Within optB88-vdW, RhNaRb₂I₄Br₂ (space group C2/m) is found to have an enthalpy of mixing ΔH_mix from the P3̄m1 end members Rb₂NaRhBr₆ and Rb₂NaRhI₆ of -3.429 meV/atom.